Ti₂CoSi (F4̄3m, No. 216)
functional: DFT-PBE
lattice constant a: 6.021 Å
density: 5.561 g/cm³
mean distance to the nearest neighbour: 2.607 Å
shortest distance from Co to its first shell of neighbours: 2.607 Å
longest distance from Co to its first shell of neighbours: 2.607 Å

Al₂NP (R3m, No. 160)
functional: DFT-PBE
lattice constant a: 3.483 Å
lattice constant c: 17.48 Å
density: 2.684 g/cm³
mean distance to the nearest neighbour: 2.042 Å
shortest distance from N to its first shell of neighbours: 1.913 Å
longest distance from N to its first shell of neighbours: 2.078 Å